Simulation summary

r²SCAN+rVV10 with HSE06 band edges run on InGaSb2(112) [zincblende (110)]/HfS2(0001) stack finished: valence band lineup (film measured from the substrate) = 1.84 eV, conduction band lineup (film measured from the substrate) = 0.104 eV
r²SCAN+rVV10 with HSE06 band edges run on Fm-3m SrS(100) on R-3m NaLuS2(10-14) finished: valence band lineup (film measured from the substrate) = -0.289 eV, conduction band lineup (film measured from the substrate) = -0.120 eV
r²SCAN+rVV10 with HSE06 band edges run on Y2O3(110)/rhombohedral InSe(0001) stack finished: valence band lineup (film measured from the substrate) = -0.630 eV, conduction band lineup (film measured from the substrate) = 3.92 eV
r²SCAN+rVV10 with HSE06 band edges run on Zr2N2S(0001)/NbBO4(100) stack finished: valence band lineup (film measured from the substrate) = 2.36 eV, conduction band lineup (film measured from the substrate) = -0.512 eV
r²SCAN+rVV10 with HSE06 band edges run on KLaO2(0001)/WSe2(0001) stack finished: valence band lineup (film measured from the substrate) = 0.399 eV, conduction band lineup (film measured from the substrate) = 4.11 eV
r²SCAN+rVV10 with HSE06 band edges run on tetragonal GeO2(100)/hexagonal CdSe(10-10) stack finished: valence band lineup (film measured from the substrate) = -2.87 eV, conduction band lineup (film measured from the substrate) = -0.576 eV
r²SCAN+rVV10 with HSE06 band edges run on La2SiO5(100)/MgI2(0001) stack finished: valence band lineup (film measured from the substrate) = 0.585 eV, conduction band lineup (film measured from the substrate) = 2.69 eV
r²SCAN+rVV10 with HSE06 band edges run on TlAlF4(001)/KAlF4(001) stack finished: valence band lineup (film measured from the substrate) = 2.25 eV, conduction band lineup (film measured from the substrate) = -2.18 eV